Calculated properties

silver gallium telluride (AgGa$_{5}$Te$_{8}$) (C2, monoclinic) by r2SCAN with spin–orbit coupling (remark: The undoped crystal's own electrons and holes change the coefficient by 10 μV/K or more up to 10¹⁸ per cm³ at 300 K, up to 10¹⁹ at 600 K and up to 10²⁰ at 900 K, and the second set's often at heavier doping and lower temperature too. Those values, of which some even have their sign reversed, hang on the gap, and on giving electrons and holes the same relaxation time. r2SCAN usually makes a gap too narrow. HSE06 gives these bands a gap of 0.56 eV) => intrinsic Seebeck coefficient along the direction of highest electrical conductivity at 300 K -202 μV/K, intrinsic Seebeck coefficient along the direction of highest electrical conductivity at 600 K -171 μV/K, intrinsic Seebeck coefficient along the direction of highest electrical conductivity at 900 K -151 μV/K, Seebeck coefficient S of the undoped material at 300 K along the axis of second-highest conductivity -182 μV/K, Seebeck coefficient S of the undoped material at 600 K along the axis of second-highest conductivity -107 μV/K, Seebeck coefficient S of the undoped material at 900 K along the axis of second-highest conductivity -93 μV/K
C16 copper dialuminide by r²SCAN => orientation-averaged linear expansion coefficient α(300 K) 14.7 ppm/K, mean α$_{L}$ (300–1000 K) 15.8 ppm/K, fully quasi-harmonic thermal expansion coefficient at 300 K 15.9 ppm/K, electronic component α$_{e}$ of the coefficient of thermal expansion 0.1 ppm/K, average Gruneisen parameter at 300 K 1.86, thermal pressure coefficient at 300 K 4.9 MPa/K [experiment: linear thermal expansion coefficient = 16.1 10⁻⁶/K]